(100) surface of rock salt (Fm-3m) ZnO, with water at a chemical potential of -1.0 eV from a free molecule's energy at 0 K, lowest termination found by r2SCAN+rVV10 (remark: not checked against measurements) -> specific surface energy 1.08 J/m^2, Γ_H2O 0 H2O per nm²
the (0001) surface of wurtzite (P63mc) GaN, with water at a chemical potential of -1.5 eV from a free molecule's energy at 0 K, lowest termination found, mean of both sides, with OH⁻ added on the polarization's positive face and H⁺ added on its negative one by r2SCAN+rVV10 (remark: this method missed its lab check) -> specific surface energy 1.35 J/m^2